Calculated properties

In<sub>4</sub>AlP<sub>3</sub>As<sub>2</sub> (Imm2); PET-OMAD-S (machine-learned potential); lowest optical phonon at the zone centre (negative if imaginary): 46.24 cm⁻¹
Lu<sub>4</sub>SbSe<sub>3</sub> (I4/mmm); MACE-MPA-0 (machine-learned potential); lowest optical phonon at the zone centre (negative if imaginary): 11.40 cm⁻¹
SrNiCuZn (R3m); PBEsol; lowest optical phonon at the zone centre (negative if imaginary): 68.00 cm⁻¹
AsInO<sub>3</sub> (Pnma); PBEsol; lowest optical phonon at the zone centre (negative if imaginary): 82.39 cm⁻¹